{"formula": "Rb2GeF6", "sg": "P-3m1, trigonal", "xc": "hybrid DFT (HSE06)", "total magnetic moment per atom [μ_B/atom]": 0.00}
{"formula": "AgCN", "sg": "R3m, rhombohedral", "xc": "DFT (r2SCAN)", "total magnetic moment per atom [μ_B/atom]": 0.00}
{"formula": "LuZrGe", "sg": "P4/nmm, tetragonal", "xc": "DFT (r2SCAN)", "total magnetic moment per atom [μ_B/atom]": 0.00}
{"formula": "Tl2PdI4", "sg": "P4/mmm, tetragonal", "xc": "r2SCAN+rVV10", "total magnetic moment per atom [μ_B/atom]": 0.00}
{"formula": "Li3(CN2)(N3)", "sg": "Cmme", "xc": "DFT (r2SCAN)", "total magnetic moment per atom [μ_B/atom]": 0.00}
{"formula": "CHAsO", "sg": "Cmc21, orthorhombic", "xc": "optB86b-vdW", "total magnetic moment per atom [μ_B/atom]": 0.00}
{"formula": "Cs3AlCl6", "sg": "Fm-3m, cubic", "xc": "hybrid DFT (HSE06)", "total magnetic moment per atom [μ_B/atom]": 0.00}
{"formula": "SiAsH", "sg": "Cmc21, orthorhombic", "xc": "r2SCAN+rVV10", "total magnetic moment per atom [μ_B/atom]": 0.00}